Computed values

With r2SCAN, we obtain for PdO2 [Pnnm] an electric field gradient (EFG) Vzz at oxygen nuclei of -16.0 ×10²¹ V/m², a ηQ(O) of 0.18, a magnitude of CQ(O) of 9.90 MHz and a highest ν_NQR(O) of 2.95 MHz.
Calculations on Fr2Ag2ZrTe4 (francium silver zirconium telluride) [C222] with r2SCAN+rVV10 yield a minimum Zr–Te interatomic distance of 2.76 Å, a minimum Ag–Te interatomic distance of 2.82 Å and a minimum Fr–Te interatomic distance of 3.95 Å.
With r2SCAN, we obtain for Ca4Ag2ZnGa [R-3m] a L* value of 70, a redness (a*) of 19, a color parameter b* of -5 and a C* of 20.
Calculations on KNaNbF6 (potassium sodium niobium fluoride) [C2/c] with r2SCAN yield a magnitude of CQ(Na) of 1.07 MHz, a highest ν_NQR(Na) of 0.533 MHz, an electric field gradient (EFG) Vzz at niobium nuclei of -13.5 ×10²¹ V/m², a ηQ(Nb) of 0.50, a magnitude of CQ(Nb) of 104 MHz and a highest ν_NQR(Nb) of 17.0 MHz.